First-principles data

Hf2Nb2In (space group I4/mmm), Mg substituting for In, 1 in 5
functional: hybrid DFT (HSE06)
electronic DOS in a window of about ±0.4 eV centered on the Fermi energy: 0.723 states/eV per atom

CdClI (space group #11), sheet, thickness of 3 layers
functional: PBEsol+D3
ionization potential (IP): 6.39 eV

Hg₂MgSe₂Te₃Zn₂ (space group #1)
functional: DFT (LDA)
average electron effective mass: 0.06 m0

CsSrBiBr6 (space group P312)
functional: hybrid DFT (HSE06)
average electron effective mass: 0.97 m0

scheelite-type BiF₄Li(001) surface, 11.2 Å thick film
functional: DFT (r2SCAN)
electron affinity: 3.05 eV

MgRh4Ge6 (space group I-42m), neutral N interstitial, 33-atom cell
functional: DFT-PBEsol
electronic DOS in a window of about ±0.4 eV centered on the Fermi energy: 0.238 states/eV per atom

La2Si2O7 (space group P43212)
functional: DFT (r2SCAN)
remark: doubtful
hole conductivity effective mass (directional harmonic mean): 2.228 m0

C₆MoSi₄W (space group #156), point defect B_Si (site 1 of 4), on 1 of 16 sublattice sites
functional: hybrid DFT (HSE06)
electronic DOS in a window of about ±0.4 eV centered on the Fermi energy: 0.208 states/eV per atom

SnV(001) surface (space group #139), 7.4 Å thick film
functional: PBEsol+DMFT
largest paramagnetic-state d-shell local moment at long times: 0.286 μB
largest instantaneous d-electron local moment: 1.934 μB
quasiparticle mass renormalization: 1.275

C₂GeSnTi₄(11-20) surface (space group #187), 4.7 Å thick film
functional: DFT (r2SCAN)
electronic DOS in a window of about ±0.2 eV centered on the Fermi energy: 0.492 states/eV per atom

Pd4CuAl3 (space group P4/mmm), neutral Al vacancy (14-fold site), 32-atom cell, from the pure elements
functional: DFT-PBEsol
defect formation energy: 2.25 eV

AgCa₂O₆Ru (space group #146)
functional: DFT (r2SCAN)
largest local spin magnetic moment μ_spin: 1.243 μB

Sr3Zn2Sn2 (space group Immm)
functional: DFT-PBEsol
Debye temperature from elastic wave velocities: 233.3 K

CdHg3STe3 (space group Amm2)
functional: DFT (r2SCAN)
compression modulus: 43 GPa

AsHfOs(10-10) surface (space group #189), 11.3 Å thick film
functional: hybrid DFT (HSE06)
remark: doubtful: the cells may differ in a second way, such as a distortion that only some of them made, so their differences needn't come from the stated change
electronic DOS in a window of about ±0.2 eV centered on the Fermi energy: 0.384 states/eV per atom

V2Se (space group P4/nmm), sheet, 3 layers
functional: DFT (LDA)
E_vac − EF: 4.30 eV

NbTa₄Ti₂(010) surface (space group #2), 12.2 Å thick film
functional: DFT (r2SCAN)
average distance from each atom to its closest neighbor: 2.725 Å
extent of the slab's atomic coordinates along the surface normal: 10.90 Å
minimum interatomic distance: 2.622 Å

zinc-blende aluminum arsenide, point defect Asᵢ×, 54-atom supercell
functional: DFT (r2SCAN)
maximum atomic displacement in the host lattice: 1.796 Å

AlRu₂Ti (space group #123)
functional: DFT (r2SCAN)
electronic DOS in a window of about ±0.4 eV centered on the Fermi energy: 0.589 states/eV per atom

Hf₄Sc₃Zr₄(110) surface (space group #71), 7.7 Å thick film
functional: hybrid DFT (HSE06)
electronic DOS in a window of about ±0.2 eV centered on the Fermi energy: 1.140 states/eV per atom

CaLa2Si2 (space group P4/mbm), neutral La vacancy, 30-atom cell
functional: DFT-PBEsol
electronic DOS in a window of about ±0.4 eV centered on the Fermi energy: 0.688 states/eV per atom

rock-salt neptunium arsenide, point defect P_As, on 1 of 16 sublattice sites
functional: DFT-PBEsol
electronic DOS in a window of about ±0.4 eV centered on the Fermi energy: 3.134 states/eV per atom
spin polarisation near the Fermi level: 89.88 %
cell spin magnetic moment: 60.8 μB
largest local spin magnetic moment μ_spin: 3.366 μB

AgPd₂Zr(110) surface (space group #123), 4.8 Å thick film
functional: DFT (r2SCAN)
surface energy: 1.32 J m-2

CoGeSiTi(100) surface (space group #31), 3.8 Å thick film
functional: DFT (r2SCAN)
surface energy: 1.49 J m-2